* molybdenum monophosphide (space group P-6m2), vacancy-mediated Ga diffusion, P sublattice, paired with V_P, rich limits at the elemental references or the onset of spontaneous vacancy formation, other compounds not considered: RPBE on r2SCAN geometries (remark: the same calculation in r2SCAN missed its lab check; diffusion in real samples may be far faster) activation energy of diffusion with equilibrium vacancies (Mo-rich) 3.36 eV, activation energy of diffusion with equilibrium vacancies (P-rich) 4.61 eV
* AlSc (space group Pm-3m), vacancy-mediated In diffusion, Al sublattice, paired with V_Al, rich limits at the elemental references or the onset of spontaneous vacancy formation, other compounds not considered: PBEsol on r2SCAN geometries (remark: the same calculation in r2SCAN missed its lab check; an upper bound; diffusion in real samples may be far faster) activation energy of diffusion with equilibrium vacancies (Sc-rich) 3.10 eV, activation energy of diffusion with equilibrium vacancies (Al-rich) 4.04 eV